Computed values

ZnBe4Se5 in R3m
functional: HSE06 hybrid DFT
calculated band-gap energy: 3.05 eV